DFT results

Q: What does r²SCAN shifted to the HSE06 gap give for Ra2PoO4 (I4/mmm)?
A: The theoretical absorption edge offset above E_g is 0.00 eV, the direct absorption edge (α = 10 μm⁻¹) is 2.69 eV, the absorption coefficient at 589 nm from direct transitions is 9.2 per μm and the maximum theoretical PV efficiency for a 0.5-micrometer-thick absorber (direct absorption only) is 30.5 %.

Task: estimate the r²SCAN+U+rVV10 result for KScCrCl6 (C2/c).
Answer: m_e* 36.00 m0